When MgGeTeO6 in No. 149 is calculated with MN15, the calculated band gap is 6.8 eV.

We ran AK13 on PbGe2SSe2 in No. 44 (at 6 gigapascals) (remark: doubtful) and found that its refractive index at 589 nm is 5.257.

When Sc2CoSnGe in No. 12 is calculated with r2SCAN, the density of states within about 0.2 eV of the Fermi level is 0.531 states/eV per atom.

We ran PBEsol on In5GaAl2N2P6 in Cm and found that its volume is 21 Å³ per atom.

When NbZn2Sn in No. 123 is calculated with PBEsol, the lowest optical phonon at the zone centre (negative if imaginary) is 120.4 cm⁻¹.

When Al2Ga2S5Se in No. 5 (biaxially strained by -1.5% in the (001) plane) is calculated with SevenNet-l3i5 (machine-learned potential), the energy relative to the unstrained cell is 4.966 meV/atom and the mean in-plane stress, positive in tension is -2.892 GPa.

We ran r2SCAN on TiRu6Si5 in No. 65 (uniaxial strain ε = -0.5% along [010]) and found that its lattice constant a is 4.156 Å, its lattice constant b is 12.40 Å, its lattice constant c is 5.871 Å, its density is 8.720 g/cm³, its mean distance to the nearest neighbour is 2.512 Å and its shortest distance from Ru to its first shell of neighbours is 2.493 Å.

When Ca2PtAu in No. 38 (uniaxial strain ε = +1.2% along [100]) is calculated with r2SCAN, the lattice constant a is 4.531 Å, the lattice constant b is 3.935 Å, the lattice constant c is 10.74 Å, the density is 8.191 g/cm³, the mean distance to the nearest neighbour is 2.922 Å and the shortest distance from Ca to its first shell of neighbours is 3.013 Å.

When Ta2MoAl7Co in No. 8 is calculated with vdW-DF2, the energy of formation is -0.3 eV per atom.

When BaGeAs2O8 in No. 12 (biaxially strained by -0.8% in the (001) plane) is calculated with r2SCAN, the lattice constant a is 8.041 Å, the lattice constant b is 5.295 Å, the lattice constant c is 7.848 Å, the density is 4.868 g/cm³, the mean distance to the nearest neighbour is 1.792 Å and the shortest distance from As to its first shell of neighbours is 1.670 Å.

When double perovskite tricalcium tungstate (biaxially strained by +1% in the (100) plane) is calculated with SevenNet-0 (machine-learned potential), the energy relative to the unstrained cell is 1.679 meV/atom and the mean in-plane stress, positive in tension is 2.003 GPa.

When C6H4ClNO in No. 4 (biaxially strained by -2% in the (100) plane) is calculated with HSE06+D3(BJ), the calculated smallest direct gap is 2.049 eV.